Calculated properties

[transition-state theory on rev-vdW-DF2//r²SCAN+rVV10] a-HfO2 slab with 6.7 surface OH per nm², reaction OH* + EtOH → OEt* + H2O (EtOH = ethanol), in-plane cell area 1.19 nm², pressure of the gas 10 Pa (remark: this method missed its lab check on sticking probabilities; one patch of a glass that a learned potential made): log10 of the net rate per site in s⁻¹, ignoring competing reactions (150 °C) = 4.2, log10 of the net rate per site in s⁻¹, ignoring competing reactions (250 °C) = 4.1, log10 of the net rate per site in s⁻¹, ignoring competing reactions (350 °C) = 3.8, log10 of the net rate per site in s⁻¹, ignoring competing reactions (450 °C) = 3.4
[r²SCAN on HSE06 geometries] C (space group Fd-3m, no. 227), single vacancy adjacent to boron on a lattice site, charge 0, spin 1/2, about Cs symmetry, nucleus: C with 4 C at 1.54 to 1.56 Å, 2.44 Å from the atom with the most spin, mean of 2 alike, the lower in isotropic coupling's size of 2 such (remark: may be spin-contaminated): net spin on the atom (in its Voronoi cell) = 0.030 electrons